Relaxed structures from a DFT study of interstitial C near the interface of nitrided SiO2 on the polar faces of 4H-SiC

They can include metastable forms and reference structures, such as a clean host or a free molecule. Learned potentials proposed many of the starting structures, and made any amorphous part.

A periodic cell (C84H3N13O62Si122, net moment 2 μB), relaxed in r2SCAN:
284
Lattice="11.0972 0 0 -0.4268 11.089 0 -0.4669 -0.38 26.8402" pbc="T T T"
C 7.988 0.721 0.535
C 2.031 2.086 0.692
C 6.348 6.53 0.732
C 3.29 7.306 0.672
C 0.211 7.969 0.664
C 10.133 2.958 0.784
N 5.41 9.586 0.84
N 5.012 1.409 0.896
C 1.219 5.081 0.851
N 8.371 8.802 0.861
N 2.454 10.274 0.914
N 10.544 10.992 0.873
N 7.101 3.63 0.96
N 4.198 4.309 0.96
N 9.256 5.844 0.995
Si 5.038 7.867 1.244
Si 7.106 10.024 1.237
Si 1.581 0.352 1.327
Si 9.732 1.153 1.295
Si 6.686 1.926 1.337
Si 3.762 2.613 1.344
Si 1.998 8.573 1.303
Si 10.042 9.307 1.264
Si 4.146 10.787 1.326
Si 0.768 3.355 1.411
Si 8.783 4.156 1.421
Si 5.847 4.797 1.425
Si 2.949 5.537 1.414
Si 8.052 7.095 1.39
Si -0.154 6.272 1.453
C 1.582 0.416 3.208
C 9.686 1.15 3.2
C 6.716 1.879 3.228
C 3.717 2.614 3.244
C 5.01 7.781 3.155
C 1.999 8.524 3.202
C 10.116 9.255 3.17
C 7.132 10.043 3.171
C 4.154 10.768 3.205
C 0.749 3.359 3.278
C 8.837 4.107 3.29
C 5.861 4.846 3.293
C 2.887 5.584 3.283
C -0.114 6.309 3.305
C 7.986 7.074 3.268
Si 6.702 8.311 3.848
Si 3.748 9.035 3.788
Si 0.703 9.783 3.801
Si 8.841 10.501 3.833
Si 6.287 0.162 3.856
Si 3.291 0.889 3.865
Si 0.301 1.631 3.865
Si 8.413 2.371 3.878
Si 5.431 3.107 3.889
Si 2.457 3.848 3.905
Si 10.552 4.583 3.915
Si 7.562 5.345 3.915
Si 4.588 6.082 3.892
Si 1.595 6.804 3.89
Si 9.695 7.558 3.892
C 3.775 9.043 5.661
C 0.691 9.803 5.666
C 6.295 0.16 5.759
C 3.295 0.888 5.766
C 0.296 1.639 5.758
C 8.421 2.365 5.773
C 5.437 3.107 5.782
C 2.449 3.855 5.792
C 10.554 4.595 5.796
C 7.561 5.335 5.799
C 4.582 6.076 5.786
C 1.596 6.831 5.798
C 9.69 7.553 5.785
C 6.692 8.289 5.768
C 8.842 10.486 5.75
Si 2.035 8.621 6.17
Si 1.573 0.407 6.368
Si 9.695 1.118 6.386
Si 6.719 1.876 6.406
Si 3.731 2.613 6.403
Si 0.735 3.359 6.404
Si 8.839 4.094 6.402
Si 5.855 4.835 6.419
Si 2.883 5.583 6.423
Si -0.129 6.329 6.418
Si 7.979 7.06 6.415
Si 4.98 7.797 6.406
Si 10.135 9.265 6.4
Si 7.132 10.007 6.397
Si 4.167 10.754 6.379
C 2.136 9.01 7.897
C 1.557 0.46 8.259
C 9.694 1.093 8.271
C 6.728 1.876 8.3
C 3.745 2.586 8.285
C 0.723 3.359 8.29
C 8.815 4.067 8.277
C 5.852 4.819 8.314
C 2.895 5.477 8.305
C -0.199 6.25 8.296
C 7.974 7.042 8.315
C 4.955 7.771 8.322
C 10.145 9.241 8.318
C 7.123 9.988 8.297
C 4.214 10.789 8.29
C 1.877 8.019 8.814
Si -0.105 -0.111 8.941
Si 7.989 0.624 8.932
Si 5.038 1.389 8.935
Si 2.023 2.129 8.886
Si 10.091 2.829 8.87
Si 7.135 3.588 8.938
Si 1.151 5.091 8.909
Si 9.229 5.763 8.941
Si 8.407 8.773 8.943
Si 2.486 10.449 8.907
Si 4.16 4.279 8.953
Si 6.269 6.547 8.951
Si 5.41 9.491 8.955
Si 3.367 7.087 9.11
Si 0.124 7.893 9.104
C 10.085 2.823 10.725
C 7.985 0.62 10.835
C 4.995 1.35 10.834
C 2.042 2.064 10.752
C 7.135 3.58 10.837
C 1.164 5.103 10.78
C 8.401 8.77 10.844
C 2.421 10.219 10.82
C -0.112 -0.116 10.852
C 4.151 4.298 10.87
C 9.257 5.773 10.851
C 6.28 6.529 10.854
C 5.407 9.464 10.86
C 3.331 7.196 10.983
C 0.197 7.976 10.98
Si 0.729 3.325 11.173
Si 9.707 1.129 11.446
Si 1.588 0.379 11.499
Si 6.697 1.858 11.451
Si 3.706 2.577 11.474
Si 8.857 4.042 11.454
Si 5.865 4.804 11.493
Si 7.989 7.033 11.455
Si 1.975 8.46 11.452
Si 10.086 9.275 11.531
Si 7.11 9.989 11.467
Si 4.135 10.709 11.461
Si 2.852 5.491 11.553
Si -0.147 6.235 11.553
Si 5.012 7.729 11.553
C 0.731 3.313 12.9
C 9.719 1.156 13.348
C 6.679 1.869 13.321
C 7.998 7.046 13.323
C 3.685 2.59 13.385
C 8.897 4.032 13.375
C 5.903 4.818 13.411
C 1.965 8.473 13.368
C 10.097 9.309 13.428
C 7.106 9.999 13.358
C 4.129 10.697 13.354
C 1.59 0.397 13.494
C 2.824 5.469 13.48
C -0.136 6.22 13.495
C 4.983 7.714 13.465
Si 0.354 1.814 13.912
Si 8.399 2.344 13.94
Si 2.208 3.706 13.927
Si -0.379 4.354 13.941
Si 7.662 5.317 13.945
Si 3.678 8.97 13.941
Si 6.246 0.146 13.957
Si 3.329 0.869 14.016
Si 5.418 3.113 14.003
Si 9.674 7.569 13.986
Si 6.708 8.257 14.01
Si 8.794 10.547 13.975
Si 4.556 5.951 14.087
Si 1.568 6.719 14.104
Si 0.716 9.728 14.081
C 0.726 3.255 15.224
H 6.747 8.262 15.49
O 3.627 0.952 15.643
O 8.376 2.184 15.581
O 7.956 5.439 15.561
O 3.48 8.948 15.566
O 8.54 10.734 15.608
N 6.288 0.398 15.703
O 4.569 5.68 15.728
N 9.502 7.765 15.697
N 5.367 3.092 15.767
N 0.733 9.424 15.834
N 1.639 6.797 15.883
Si 7.907 0.75 16.212
Si 5.044 1.452 16.307
H 0.708 3.218 16.313
Si 2.133 8.442 16.312
Si 8.991 6.307 16.455
O 10.367 5.436 16.721
Si -0.623 8.77 16.717
Si 5.018 4.484 16.752
Si 0.618 6.255 17.194
O 6.131 5.15 17.74
O 0.034 7.682 17.744
O 7.899 0.872 17.79
O 3.912 3.927 17.843
O 8.229 6.756 17.778
O 2.594 8.438 17.839
O 9.753 9.683 17.843
O 4.892 1.506 17.924
Si 6.876 6.336 18.543
O 1.173 5.655 18.618
O 5.958 7.665 18.702
O 0.289 0.641 18.828
Si 3.994 2.588 18.765
O 2.511 1.996 18.991
Si 10.011 10.469 19.227
Si 7.619 0.385 19.295
O 6.031 10.333 19.342
Si 2.473 8.858 19.379
O 2.087 10.428 19.407
Si 1.721 0.741 19.586
O 9.007 -0.233 19.802
Si 5.54 8.828 19.754
O 7.434 5.806 19.957
Si 0.688 6.377 20.029
O 3.952 8.767 20.012
O 10.146 6.215 20.117
O 1.433 7.838 20.106
O 7.409 1.736 20.154
O 4.64 2.814 20.219
O -0.379 9.803 20.565
Si 8.812 5.522 20.759
O 8.934 3.894 20.876
O 1.398 0.869 21.183
O 6.234 8.437 21.154
Si 7.925 2.711 21.352
O 1.198 5.646 21.387
Si 5.135 2.62 21.741
Si 0.204 10.666 21.834
O 6.554 3.386 21.919
O 5.436 1.074 22.148
O 8.587 6.151 22.222
O 7.583 10.435 22.159
O 8.664 1.837 22.503
Si 6.603 9.208 22.509
O 3.984 3.128 22.741
O 10.52 0.023 22.785
O 1.266 9.902 22.793
Si 8.968 0.326 23.004
Si 1.3 5.79 22.989
O 5.304 9.81 23.251
O 2.358 6.93 23.425
Si 5.278 0.242 23.528
Si 7.735 6.621 23.489
O 7.346 8.176 23.461
O 1.834 4.384 23.551
O 6.399 5.718 23.646
O -0.093 6.142 23.72
O 3.717 0.232 23.863
Si 3.19 3.671 24.028
Si 2.036 10.362 24.151
O 8.617 0.012 24.571
O 4.596 7.325 24.693
O 6.138 0.878 24.767
O 4.209 4.687 24.768
Si 5.305 5.868 24.815
O 8.637 6.538 24.807
Si 2.997 7.53 24.774
O 2.576 9.064 24.924
O 1.504 0.141 25.113
O 2.656 2.538 25.051
Si 10.131 6.061 25.08
O -0.054 2.168 25.188
O 8.271 2.377 25.334
O 9.99 4.478 25.445
Si 7.599 0.877 25.504
Si 1.425 1.667 25.66
Si 9.736 2.921 25.805
O 2.525 6.702 26.098
O -0.281 7.158 26.098
O 6.149 5.861 26.188
H 0.799 4.708 26.601

A periodic cell (C84H3N13O62Si122, charge -1, net moment 1 μB), relaxed in r2SCAN:
284
Lattice="11.0972 0 0 -0.4268 11.089 0 -0.4669 -0.38 26.8402" pbc="T T T"
C 8.002 0.71 0.539
C 2.043 2.066 0.709
C 6.359 6.52 0.743
C 3.304 7.295 0.687
C 0.226 7.954 0.682
C 10.146 2.946 0.792
N 5.024 1.391 0.907
C 1.233 5.064 0.858
N 8.393 8.791 0.876
N 5.425 9.573 0.85
N 2.467 10.257 0.93
N 10.561 10.977 0.89
N 7.113 3.618 0.962
N 4.211 4.293 0.965
N 9.27 5.829 0.995
Si 7.122 10.013 1.248
Si 9.747 1.141 1.307
Si 6.698 1.913 1.347
Si 5.049 7.857 1.267
Si 2.012 8.558 1.329
Si 10.063 9.294 1.294
Si 4.159 10.77 1.348
Si 1.594 0.33 1.359
Si 3.776 2.597 1.359
Si 0.78 3.339 1.425
Si 8.794 4.143 1.43
Si 5.86 4.784 1.433
Si 2.961 5.522 1.425
Si 8.068 7.081 1.397
Si -0.14 6.255 1.464
C 1.596 0.384 3.244
C 9.703 1.139 3.207
C 6.73 1.867 3.232
C 5.022 7.775 3.174
C 2.016 8.505 3.223
C 10.143 9.243 3.202
C 7.15 10.036 3.172
C 4.166 10.749 3.225
C 3.73 2.599 3.252
C 0.763 3.34 3.288
C 8.85 4.094 3.294
C 5.874 4.834 3.296
C 2.901 5.571 3.289
C -0.101 6.292 3.311
C 8.002 7.06 3.268
Si 3.753 9.019 3.834
Si 8.857 10.493 3.844
Si 6.3 0.15 3.866
Si 3.306 0.875 3.886
Si 0.318 1.611 3.887
Si 8.427 2.358 3.887
Si 5.444 3.096 3.898
Si 2.471 3.836 3.914
Si 10.565 4.567 3.924
Si 7.574 5.334 3.922
Si 4.602 6.071 3.902
Si 1.607 6.792 3.907
Si 9.709 7.542 3.904
Si 6.725 8.303 3.851
Si 0.737 9.744 3.872
C 3.78 9.024 5.71
C 8.857 10.483 5.746
C 6.306 0.152 5.758
C 3.308 0.878 5.777
C 0.319 1.612 5.775
C 8.433 2.353 5.775
C 5.447 3.098 5.784
C 2.462 3.843 5.794
C 10.563 4.573 5.799
C 7.572 5.326 5.801
C 4.597 6.072 5.787
C 1.599 6.8 5.796
C 9.703 7.536 5.786
C 6.73 8.287 5.754
C 0.74 9.736 5.768
Si 2.085 8.538 6.347
Si 1.598 0.368 6.399
Si 9.71 1.109 6.398
Si 6.728 1.867 6.412
Si 3.74 2.605 6.412
Si 0.75 3.342 6.415
Si 8.847 4.082 6.408
Si 5.864 4.828 6.424
Si 2.888 5.577 6.419
Si -0.123 6.311 6.421
Si 7.999 7.05 6.423
Si 5.036 7.793 6.407
Si 10.126 9.249 6.419
Si 7.146 10.007 6.398
Si 4.178 10.747 6.397
C 2.443 8.641 8.135
C 1.595 0.35 8.274
C 9.709 1.094 8.277
C 6.731 1.878 8.299
C 3.737 2.614 8.287
C 0.744 3.347 8.293
C 8.815 4.056 8.276
C 5.853 4.818 8.311
C 2.88 5.589 8.291
C -0.204 6.245 8.286
C 8.003 7.029 8.317
C 5.107 7.769 8.291
C 10.023 9.261 8.302
C 7.113 10.015 8.289
C 4.219 10.806 8.284
Si 7.996 0.634 8.936
Si 5.033 1.402 8.937
Si 2.033 2.079 8.889
Si 10.101 2.828 8.873
Si 7.13 3.585 8.939
Si 4.139 4.337 8.949
Si 1.159 5.126 8.914
Si 9.235 5.745 8.944
Si 6.313 6.535 8.949
Si 3.419 7.281 8.947
Si 8.347 8.785 8.947
Si 5.428 9.512 8.94
Si 2.536 10.315 8.937
Si -0.535 10.948 8.952
Si -0.104 7.904 9.137
C 1.547 8.365 9.206
C 2.028 2.074 10.75
C 10.078 2.825 10.725
C 7.979 0.631 10.837
C 4.994 1.372 10.832
C 7.121 3.582 10.835
C 1.144 5.122 10.776
C 9.228 5.752 10.85
C 6.278 6.533 10.844
C 8.348 8.784 10.846
C 5.393 9.489 10.845
C 2.448 10.286 10.846
C -0.123 -0.125 10.858
C 4.136 4.319 10.856
C 3.343 7.237 10.852
C 0.025 7.941 11.041
Si 1.894 8.464 11.148
Si 0.723 3.341 11.165
Si 9.703 1.131 11.448
Si 1.589 0.383 11.497
Si 6.688 1.867 11.45
Si 3.695 2.595 11.46
Si 8.839 4.035 11.453
Si 5.853 4.817 11.481
Si 2.845 5.551 11.49
Si 7.975 7.036 11.451
Si 4.991 7.746 11.504
Si 7.081 10.003 11.468
Si 4.129 10.734 11.47
Si -0.193 6.223 11.578
Si 10.025 9.28 11.559
C 0.714 3.321 12.893
C 6.665 1.875 13.323
C 7.982 7.053 13.32
C 1.93 8.47 13.303
C 9.706 1.164 13.354
C 3.672 2.603 13.373
C 8.881 4.035 13.375
C 5.889 4.827 13.401
C 2.812 5.498 13.432
C 4.958 7.722 13.421
C 10.063 9.325 13.449
C 7.086 10.011 13.362
C 4.119 10.708 13.357
C 1.577 0.403 13.488
C -0.162 6.21 13.51
Si 0.35 1.82 13.907
Si 8.385 2.351 13.939
Si 2.199 3.732 13.896
Si -0.391 4.357 13.944
Si 7.648 5.323 13.937
Si 3.626 8.965 13.883
Si 6.226 0.15 13.96
Si 3.312 0.876 14.004
Si 5.402 3.123 13.991
Si 9.657 7.576 13.982
Si 6.676 8.263 13.987
Si 0.712 9.715 14.045
Si 8.775 10.557 13.986
Si 4.535 5.967 14.054
Si 1.552 6.749 14.058
C 0.727 3.267 15.215
H 6.702 8.256 15.469
O 3.472 8.938 15.524
O 3.607 0.969 15.638
O 8.358 2.199 15.584
O 7.941 5.444 15.558
O 8.514 10.746 15.62
N 6.269 0.412 15.709
O 4.547 5.69 15.705
N 9.488 7.769 15.699
N 5.348 3.104 15.759
N 0.725 9.425 15.818
N 1.627 6.793 15.862
Si 7.885 0.766 16.211
Si 5.023 1.465 16.296
H 0.72 3.232 16.304
Si 2.126 8.438 16.272
Si 8.982 6.309 16.447
Si 4.995 4.5 16.732
O 10.353 5.435 16.724
Si -0.621 8.77 16.703
Si 0.613 6.256 17.172
O 6.107 5.164 17.73
O 0.028 7.68 17.738
O 7.885 0.889 17.793
O 3.899 3.942 17.841
O 8.224 6.749 17.78
O 2.592 8.445 17.808
O 9.76 9.685 17.84
O 4.877 1.518 17.918
Si 6.867 6.336 18.534
O 1.164 5.655 18.606
O 5.958 7.67 18.705
O 0.275 0.656 18.837
Si 3.984 2.601 18.757
O 2.501 2.009 18.994
Si 10.006 10.471 19.22
Si 7.613 0.387 19.289
Si 2.464 8.861 19.343
O 6.024 10.338 19.345
O 2.074 10.432 19.385
Si 1.716 0.747 19.578
Si 5.529 8.832 19.749
O 9 -0.236 19.795
O 7.422 5.8 19.952
Si 0.681 6.382 20.011
O 3.939 8.774 19.993
O 10.139 6.214 20.114
O 1.429 7.844 20.086
O 7.403 1.731 20.161
O 4.631 2.815 20.218
O -0.384 9.808 20.564
Si 8.804 5.521 20.75
O 8.928 3.892 20.874
O 1.407 0.867 21.18
O 6.211 8.442 21.157
Si 7.919 2.709 21.353
O 1.192 5.663 21.381
Si 5.129 2.617 21.737
Si 0.206 10.669 21.83
O 6.548 3.384 21.919
O 5.438 1.073 22.152
O 8.582 6.144 22.218
O 7.591 10.425 22.158
O 8.657 1.835 22.505
Si 6.602 9.205 22.509
O 3.982 3.119 22.745
O 10.523 0.031 22.782
O 1.265 9.904 22.794
Si 8.969 0.323 23.003
Si 1.297 5.79 22.984
O 5.314 9.813 23.265
O 2.356 6.925 23.433
Si 5.284 0.245 23.535
O 1.835 4.38 23.537
Si 7.738 6.612 23.49
O 7.344 8.166 23.455
O 6.404 5.708 23.654
O -0.091 6.137 23.725
O 3.722 0.231 23.866
Si 3.186 3.666 24.029
Si 2.04 10.36 24.152
O 8.618 0.006 24.569
O 4.598 7.319 24.683
O 6.146 0.882 24.773
O 4.205 4.684 24.766
Si 5.305 5.863 24.82
O 8.644 6.533 24.806
Si 3 7.525 24.78
O 2.583 9.061 24.92
O 1.511 0.134 25.118
O 2.652 2.538 25.058
Si 10.136 6.054 25.09
O -0.044 2.159 25.2
O 8.284 2.369 25.34
O 9.997 4.47 25.447
Si 7.607 0.871 25.513
Si 1.432 1.655 25.678
Si 9.747 2.914 25.817
O 2.537 6.704 26.109
O -0.276 7.151 26.109
O 6.145 5.86 26.192
H 0.81 4.689 26.609

A periodic cell (C84H3N13O62Si122, charge -2), relaxed in r2SCAN:
284
Lattice="11.0972 0 0 -0.4268 11.089 0 -0.4669 -0.38 26.8402" pbc="T T T"
C 7.973 0.716 0.522
C 2.016 2.076 0.697
C 6.333 6.533 0.749
C 3.282 7.304 0.686
C 0.203 7.969 0.674
C 10.118 2.958 0.773
C 1.209 5.084 0.833
N 5.399 9.577 0.847
N 4.995 1.391 0.9
N 7.084 3.624 0.948
N 8.368 8.802 0.872
N 2.441 10.266 0.922
N 10.534 10.989 0.874
N 4.185 4.301 0.952
N 9.243 5.844 0.983
Si 7.096 10.02 1.25
Si 9.714 1.151 1.29
Si 6.669 1.918 1.34
Si 5.022 7.868 1.282
Si 1.989 8.568 1.326
Si 10.039 9.308 1.291
Si 1.566 0.34 1.354
Si 3.749 2.604 1.352
Si 0.755 3.36 1.4
Si 8.766 4.155 1.418
Si 5.833 4.792 1.429
Si 2.936 5.531 1.419
Si 8.043 7.093 1.4
Si 4.132 10.771 1.352
Si -0.165 6.271 1.454
C 1.564 0.4 3.232
C 9.659 1.154 3.174
C 6.696 1.871 3.222
C 3.703 2.606 3.237
C 4.99 7.785 3.189
C 1.99 8.511 3.214
C 10.121 9.259 3.195
C 7.122 10.044 3.171
C 4.138 10.743 3.228
C 0.734 3.37 3.25
C 8.818 4.108 3.276
C 5.847 4.843 3.287
C 2.876 5.578 3.278
C -0.126 6.311 3.294
C 7.974 7.074 3.265
Si 0.267 1.647 3.837
Si 8.832 10.509 3.838
Si 6.27 0.154 3.875
Si 3.286 0.881 3.877
Si 8.39 2.373 3.88
Si 5.416 3.103 3.891
Si 2.441 3.841 3.9
Si 10.532 4.59 3.907
Si 7.547 5.346 3.917
Si 4.575 6.075 3.904
Si 1.584 6.799 3.902
Si 9.685 7.559 3.9
Si 6.696 8.313 3.86
Si 3.708 9.017 3.86
Si 0.72 9.752 3.871
C 0.238 1.679 5.682
C 8.835 10.504 5.735
C 6.272 0.146 5.769
C 3.293 0.872 5.755
C 8.382 2.376 5.763
C 5.419 3.104 5.769
C 2.433 3.838 5.774
C 10.523 4.612 5.774
C 7.544 5.345 5.79
C 4.574 6.069 5.785
C 1.584 6.795 5.781
C 9.685 7.562 5.773
C 6.696 8.296 5.762
C 3.72 9.003 5.757
C 0.739 9.751 5.763
Si 1.522 0.452 6.293
Si 9.666 1.142 6.393
Si 6.687 1.87 6.42
Si 3.715 2.595 6.396
Si 0.701 3.377 6.385
Si 8.817 4.104 6.402
Si 5.843 4.828 6.42
Si 2.869 5.559 6.416
Si -0.135 6.336 6.414
Si 7.983 7.067 6.417
Si 5.001 7.786 6.424
Si 2.027 8.511 6.424
Si 10.122 9.286 6.405
Si 7.137 10.013 6.408
Si 4.139 10.721 6.415
C 1.261 0.761 8.019
C 0.67 3.48 8.249
C 9.592 1.145 8.258
C 6.654 1.862 8.307
C 3.728 2.581 8.261
C 8.805 4.113 8.271
C 5.845 4.815 8.305
C 2.893 5.505 8.289
C -0.134 6.376 8.287
C 7.993 7.056 8.306
C 5.026 7.753 8.315
C 2.095 8.366 8.292
C 10.132 9.278 8.27
C 7.164 9.992 8.298
C 4.227 10.668 8.298
Si 1.966 2.234 8.793
Si -0.147 -0.076 8.898
Si 7.952 0.649 8.937
Si 10.068 2.857 8.855
Si 7.119 3.585 8.933
Si 4.149 4.283 8.947
Si 1.141 5.154 8.889
Si 9.28 5.825 8.928
Si 6.296 6.533 8.947
Si 8.451 8.783 8.937
Si 4.955 1.326 8.953
Si 3.335 7.184 8.961
Si 0.34 8.091 8.955
Si 5.493 9.47 8.957
C 1.779 -0.126 9.059
Si 2.697 9.935 9.091
C 2.038 2.14 10.659
C 10.082 2.846 10.711
C 10.896 -0.075 10.83
Si 1.652 0.294 10.828
C 7.974 0.638 10.84
C 7.139 3.585 10.83
C 1.165 5.116 10.755
C 9.284 5.806 10.832
C 6.297 6.527 10.843
C 8.448 8.772 10.839
C 4.977 1.331 10.856
C 4.158 4.29 10.86
C 3.313 7.213 10.878
C 0.317 8.042 10.874
C 5.471 9.461 10.869
C 2.596 10.063 10.998
Si 0.728 3.332 11.158
Si 8.871 4.066 11.433
Si 8.01 7.048 11.44
Si 9.703 1.159 11.46
Si 6.689 1.86 11.452
Si 3.675 2.563 11.468
Si 5.869 4.805 11.476
Si 2.858 5.503 11.497
Si -0.107 6.293 11.487
Si 5.01 7.732 11.503
Si 10.15 9.311 11.489
Si 7.16 9.994 11.47
Si 2.027 8.432 11.573
Si 4.202 10.688 11.558
C 0.747 3.3 12.884
C 6.695 1.875 13.331
C 8.016 7.051 13.312
C 9.736 1.179 13.356
C 3.685 2.582 13.395
C 8.909 4.05 13.357
C 5.911 4.818 13.393
C 2.838 5.481 13.439
C -0.118 6.243 13.446
C 4.99 7.71 13.43
C 10.142 9.308 13.415
C 7.144 10.005 13.369
C 4.173 10.698 13.445
C 1.982 8.444 13.454
C 1.595 0.405 13.786
Si 0.405 1.794 13.926
Si 8.427 2.36 13.935
Si 2.216 3.716 13.903
Si -0.357 4.365 13.899
Si 7.668 5.321 13.922
Si 6.287 0.151 13.99
Si 5.422 3.112 13.988
Si 9.7 7.579 13.965
Si 6.721 8.258 13.981
Si 3.703 8.961 13.979
Si 8.846 10.557 13.959
Si 3.312 0.861 14.091
Si 4.563 5.952 14.05
Si 1.574 6.697 14.108
Si 0.745 9.767 14.136
C 0.732 3.336 15.204
H 6.733 8.244 15.464
O 8.423 2.215 15.587
O 7.933 5.437 15.55
O 3.52 8.867 15.612
O 8.616 10.746 15.609
N 6.374 0.413 15.739
O 3.723 0.98 15.712
O 4.572 5.685 15.704
N 9.523 7.738 15.692
N 5.423 3.113 15.762
N 1.632 6.714 15.902
N 0.76 9.343 15.897
Si 7.993 0.768 16.207
Si 5.138 1.477 16.324
H 0.721 3.336 16.295
Si 2.15 8.357 16.318
Si 8.981 6.29 16.437
Si 5.02 4.492 16.723
Si -0.599 8.712 16.739
O 10.328 5.394 16.754
Si 0.601 6.19 17.199
O 6.108 5.159 17.747
O 8.001 0.884 17.796
O 3.908 3.925 17.818
O 8.217 6.755 17.763
O 0.019 7.609 17.783
O 2.62 8.304 17.855
O 9.759 9.627 17.868
O 5.007 1.554 17.955
Si 6.867 6.345 18.524
O 1.154 5.595 18.639
Si 4.018 2.59 18.739
O 5.95 7.676 18.689
O 0.279 0.626 18.831
O 2.553 1.936 18.938
Si 10.011 10.442 19.225
Si 7.646 0.386 19.274
O 6.045 10.344 19.312
O 2.059 10.369 19.332
Si 2.479 8.807 19.359
Si 1.739 0.701 19.535
Si 5.543 8.845 19.73
O 9.013 -0.254 19.822
O 7.419 5.824 19.951
Si 0.677 6.355 20.024
O 3.957 8.791 20.016
O 10.133 6.218 20.134
O 1.449 7.804 20.127
O 7.41 1.726 20.15
O 4.598 2.847 20.225
O -0.374 9.785 20.571
Si 8.792 5.528 20.753
O 8.913 3.898 20.866
O 1.452 0.833 21.146
O 6.248 8.457 21.129
Si 7.91 2.71 21.342
O 1.174 5.624 21.396
Si 5.111 2.628 21.732
Si 0.218 10.667 21.817
O 6.538 3.382 21.908
O 5.411 1.078 22.13
O 8.565 6.141 22.224
O 7.593 10.436 22.172
O 8.651 1.847 22.501
Si 6.602 9.213 22.494
O 10.533 0.065 22.753
O 3.976 3.131 22.754
O 1.257 9.9 22.799
Si 8.978 0.339 23
Si 1.277 5.787 22.993
O 5.292 9.813 23.221
O 2.327 6.936 23.43
Si 5.271 0.243 23.51
Si 7.719 6.616 23.491
O 7.32 8.169 23.451
O 1.822 4.387 23.566
O 6.389 5.706 23.657
O -0.115 6.14 23.723
O 3.712 0.233 23.86
Si 3.177 3.67 24.041
Si 2.03 10.366 24.153
O 8.636 0.021 24.568
O 4.579 7.325 24.649
O 6.146 0.87 24.739
O 4.196 4.687 24.777
Si 5.288 5.873 24.82
O 8.624 6.551 24.807
Si 2.984 7.532 24.774
O 2.573 9.069 24.922
O 1.493 0.142 25.107
O 2.643 2.533 25.055
Si 10.115 6.065 25.09
O -0.062 2.173 25.185
O 8.26 2.377 25.321
O 9.967 4.478 25.431
Si 7.597 0.872 25.502
Si 1.411 1.662 25.673
Si 9.722 2.922 25.804
O 2.534 6.71 26.103
O -0.292 7.166 26.098
O 6.12 5.896 26.192
H 0.797 4.724 26.584
